## HgSe<sub>4</sub>TeZn<sub>4</sub> in No. 44
GGA-PBEsol results
remark: without LO-TO splitting
maximum zone-center phonon frequency (no LO-TO splitting): 221 cm⁻¹

## CaPbHf2O6 in Imm2, +3% biaxial strain in the (100) plane, other dimensions held
r²SCAN results
remark: without LO-TO splitting
maximum zone-center phonon frequency (no LO-TO splitting): 751 cm⁻¹

## B<sub>2</sub>GaLuO<sub>6</sub> in No. 148
PET-OMAD-S (machine-learned potential) results
remark: without LO-TO splitting
maximum zone-center phonon frequency (no LO-TO splitting): 1204 cm⁻¹

## CdMgTe<sub>5</sub>Zn<sub>3</sub> in No. 160
r²SCAN results
remark: without LO-TO splitting
maximum zone-center phonon frequency (no LO-TO splitting): 282 cm⁻¹

## InBrCl2 in P1
PET-OMAD-S+D3(BJ) (machine-learned potential) results
remark: without LO-TO splitting
maximum zone-center phonon frequency (no LO-TO splitting): 276 cm⁻¹

## BaN<sub>8</sub>OSi<sub>6</sub> in No. 44, (001) biaxial strain, ε = -1.2%
GGA-PBEsol results
remark: without LO-TO splitting
maximum zone-center phonon frequency (no LO-TO splitting): 1152 cm⁻¹

## AlGa<sub>2</sub>In<sub>2</sub>Sb<sub>5</sub> in No. 119
GGA-PBEsol results
remark: without LO-TO splitting
maximum zone-center phonon frequency (no LO-TO splitting): 315 cm⁻¹

## PScZr in No. 129
MACE-MPA-0 (machine-learned potential) results
remark: without LO-TO splitting
maximum zone-center phonon frequency (no LO-TO splitting): 302 cm⁻¹